Simulation summary

[DFT-PBEsol] La2MoWN6 [R3]: average electron effective mass = 0.72 m0